Q: What does DFT-LDA give for high-temperature tetragonal NbPO5 (remark: doubtful: it includes the strain energy of another functional's geometry)?
A: The ΔEf is -2.79 eV/atom.

Q: What does DFT-LDA give for SrLi6Zn4 in P-6m2 (remark: doubtful: it includes the strain energy of another functional's geometry)?
A: The ΔEf is -0.09 eV/atom.

Task: estimate the r2SCAN+rVV10 result for Ga3Co4V in Cmcm (remark: doubtful: it includes the strain energy of another functional's geometry).
Answer: ΔEf -0.25 eV/atom

Task: estimate the PET-OMat-S (machine-learned potential) result for GaLiCo4Ge2 in P4/mmm.
Answer: ΔEf -0.22 eV/atom

Q: What does HSE06 hybrid DFT give for Cr2MoTaC2 in Pm?
A: The ΔEf is 0.15 eV/atom.

Q: What does r2SCAN+SOC give for Hg2Os2LaC in P4/mmm?
A: The ΔEf is 0.04 eV/atom.

Q: What does MACE-MPA-0 (machine-learned potential) give for LiGdS2 in R-3m?
A: The ΔEf is -1.84 eV/atom.

Q: What does r2SCAN meta-GGA give for Rb2CuVCl6 in P-3m1?
A: The ΔEf is -1.71 eV/atom.

Task: estimate the DFT (PBEsol) result for Ca2ZnAsSb in Cmc21.
Answer: ΔEf -0.90 eV/atom

Q: What does r2SCAN+D3(BJ) give for ZrSeTe in P2_1/m?
A: The ΔEf is -1.31 eV/atom.

Task: estimate the PET-OMat-S (machine-learned potential) result for TiV3Cr8 in P-4m2.
Answer: ΔEf 0.00 eV/atom

Q: What does TM give for CdZn5SiO8 in Immm (remark: doubtful: it includes the strain energy of another functional's geometry)?
A: The ΔEf is -1.61 eV/atom.

Task: estimate the HSE06 hybrid DFT result for CuNiCo2 in P2_1/m (remark: doubtful).
Answer: ΔEf -0.04 eV/atom

Q: What does HSE06 hybrid DFT give for K4Mg2SnSi in Amm2?
A: The ΔEf is -0.07 eV/atom.

Q: What does vdW-DF give for Cu2ZnGeTe4 in I-4?
A: The ΔEf is -0.15 eV/atom.

Task: estimate the OFR2 result for Nb3P4 in Immm.
Answer: ΔEf -0.25 eV/atom